DFT results

Pd₂Si (#189), 0.2 at.% excess Pd; RPBE + dilute-defect thermodynamics (remark: the same calculation in r2SCAN missed its lab check on diffusion in compounds; the crystal distorts easily, so it may depend on the cell); Q_eff(V_Pd, ⟂ c, 300 °C) = E_f + E_m: 2.11 eV; in-plane (basal) effective diffusion activation energy for interstitial Pd at 300 °C, sum of formation and migration energies: 0.38 eV
PdSi (Pnma), 0.2 at.% excess Si; PBEsol + dilute-defect thermodynamics (remark: the same calculation in r2SCAN missed its lab check on diffusion in compounds; a lower path may exist); apparent activation energy for diffusion parallel to c by the Pd vacancy mechanism at 300 °C, formation and migration energies combined: 2.50 eV; Arrhenius activation energy of D_c for the Pd antisite-vacancy pair at 300 °C, including defect formation and migration: 6.41 eV; Arrhenius activation energy of D_c for the Si antisite-vacancy pair at 300 °C, including defect formation and migration: 2.18 eV; effective E_a of diffusion by the divacancy mechanism at 300 °C, c direction, sum of formation and migration energies: 2.62 eV